Q: What does LAK on r2SCAN geometries give for an O atom (bonded to 2 In and 2 Zn; 3.90 Å from the defect) at an O vacancy (charge 0; the missing O was bonded to 1 In, 1 Ga and 2 Zn; nearest metals In at 1.7 Å, Ga at 1.7 Å, Zn at 2.4 Å, Zn at 2.8 Å and In at 3.6 Å) in amorphous InGaZnO4 (remark: such values missed their lab check; a learned potential made the glass)?
A: The NQCC C_Q for ¹⁷O is 2.58 MHz.